DFT results

Within r²SCAN, neutral Pd on the Ga site (Pd_Ga) (site 3 of 3) in Ga4AuPd3Ca2 [P-4m2, tetragonal] (supercell of 30 atoms) is found to have a DOS within ~0.4 eV of EF of 0.444 states/eV per atom.
Within HSE06, Te-site As (As_Te) in Zr2N2Te [P6_3/mmc, hexagonal] (1 out of 6) is found to have a DOS within ~0.4 eV of EF of 0.083 states/eV per atom.
A neutral Ti-on-Hf antisite in HfTi3N4 [I4/mmm] (32-atom cell) was studied in GGA-PBEsol, where its DOS within ~0.4 eV of EF equals 0.421 states/eV per atom.
Zr substituting for V in V2Cr3 [I4/mmm] (1 in 10) was studied in LDA, where its DOS within ~0.4 eV of EF equals 0.870 states/eV per atom.
N-site S (S_N) (site 1 of 4) in W4NbTiN6 [Pmm2, orthorhombic] (1 out of 12) was studied in HSE06, where its DOS within ~0.4 eV of EF equals 0.353 states/eV per atom.
W-site Sn (Sn_W) in inverse trirutile V2WO6 (1 out of 4) was studied in HSE06, where its DOS within ~0.4 eV of EF equals 0.004 states/eV per atom, its total magnetic moment per cell equals 14 Bohr magnetons and its maximum atom-resolved spin moment equals 1.660 Bohr magnetons.
GaTa4Te3SeS4 [R3m, rhombohedral] was studied in HSE06, where its DOS within ~0.4 eV of EF equals 0.401 states/eV per atom.
AuCo4Zr [F-43m, cubic] was studied in r2SCAN+rVV10, where its DOS within ~0.4 eV of EF equals 0.991 states/eV per atom, its spin polarization around the Fermi energy equals -55.80 % and its maximum atom-resolved spin moment equals 1.807 Bohr magnetons.
Sc-site Ti (Ti_Sc) (14-fold site) in AgSc3Mg4 [P4/mmm, tetragonal] (1 out of 12) was studied in HSE06 (remark: doubtful: the cells may be in different spin or electronic states, so their differences needn't come from the stated change), where its DOS within ~0.4 eV of EF equals 0.504 states/eV per atom.
Within vdW-DF-cx, Ta3NbSe8 [P-3m1] is found to have a DOS within ~0.4 eV of EF of 0.524 states/eV per atom.
Within r2SCAN+SOC, a neutral vacancy on the Se sublattice (V_Se) (next to 3 In and 1 Sn) in In4SnMgSe8 [R3m, rhombohedral] (supercell of 28 atoms) (remark: doubtful: the average over energy may be far from the value at the Fermi level itself, and can even change the other way) is found to have a DOS within ~0.4 eV of EF of 0.091 states/eV per atom.
Within GGA-PBEsol, a neutral vacancy on the Cu sublattice (V_Cu) (site 3 of 3) in ZnCu2Sc3 [P-3m1, trigonal] (supercell of 36 atoms) is found to have a DOS within ~0.4 eV of EF of 0.936 states/eV per atom.